DFT results

When Mn(Co) (site 1 of 2) in Fe₁₃Co₂Ni (P4/mmm) (1 in 4) is calculated with r²SCAN+rVV10, the density of states within about 0.4 eV of the Fermi level is 0.514 states/eV per atom, the spin polarisation near the Fermi level is -47.07 %, the net spin moment of the cell is 80.35 μB and the largest spin moment on one atom is 3.365 μB.

When a neutral Ta vacancy in Zr3TaC2N2 (R-3m) (32-atom cell) is calculated with r²SCAN+SOC, the density of states within about 0.4 eV of the Fermi level is 0.239 states/eV per atom.

When neutral V(Sr) in SrPd₂Bi (R3̄m) (32-atom cell) is calculated with DFT (PBEsol), the density of states within about 0.4 eV of the Fermi level is 0.493 states/eV per atom.

When CaNbIr₂Al (I4̄m2) is calculated with r2SCAN meta-GGA, the density of states within about 0.4 eV of the Fermi level is 0.687 states/eV per atom.

We ran r2SCAN meta-GGA on neutral V(Cu) (site 3 of 4) in IrCu₇ (P4/mmm) (32-atom cell) and found that its density of states within about 0.4 eV of the Fermi level is 0.559 states/eV per atom.

When Ni(Pt) (site 2 of 2) in Pt₃AuZn₄ (P4/mmm) (1 in 12) is calculated with DFT (PBEsol), the density of states within about 0.4 eV of the Fermi level is 0.256 states/eV per atom.

When Ni(Pd) in pyrite-type PdSe₂ (1 in 8) is calculated with DFT (PBEsol), the density of states within about 0.4 eV of the Fermi level is 0.581 states/eV per atom.

When Pd₃B (P6₃22) is calculated with DFT-LDA, the density of states within about 0.4 eV of the Fermi level is 0.375 states/eV per atom.